Simulation summary

According to RPBE on rescaled r2SCAN geometries, F in an interstitial position in orthorhombic ZrSi2 (Cmcm, no. 63) (under 1 bar of F2, if no compound forms) (remark: not checked against measurements; beyond the dilute limit, so only a formal value) has a base-10 logarithm of the solid solubility of fluorine at 100 °C in atoms per matrix atom of -1.0.

According to RPBE on rescaled r2SCAN geometries, F in an interstitial position in hexagonal WC (P-6m2, no. 187) (under 1 bar of F2, if no compound forms) (remark: not checked against measurements) has a base-10 logarithm of the solid solubility of fluorine at 100 °C in atoms per matrix atom of -47.3, a base-10 logarithm of the solid solubility of fluorine at 400 °C in atoms per matrix atom of -28.6 and a base-10 logarithm of the solid solubility of fluorine at 800 °C in atoms per matrix atom of -19.9.